Calculated properties

CrRu3O8 [Cmmm] by r²SCAN → magnetic moment 0.03 μB per atom
CuMgAlTe3 [P21/c] by r2SCAN+rVV10 → magnetic moment 0.00 μB per atom
AlTa3N6 [Ibca] by r²SCAN → magnetic moment 0.00 μB per atom
MgB2C2 [Cmce] by r2SCAN+rVV10 → magnetic moment 0.00 μB per atom